Simulation summary

a-InGaZnO4 at a low density of 5.53 g/cm³, nearest metal to an H on metal at an O vacancy holding one H (charge -1; with two electrons trapped on metals)
functional: HSE06 ΔSCF on r2SCAN geometries
remark: not checked against measurements; a learned potential made the glass; some sites may ionize in a larger cell; some sites aren't minima in HSE06; some sites include a lasting rearrangement of the glass; most sites are probably less stable than at charge +1
site-to-site variation (1σ) in the Ga 2p core-level shift across the 14 sites where the atom in question is Ga: 0.38 eV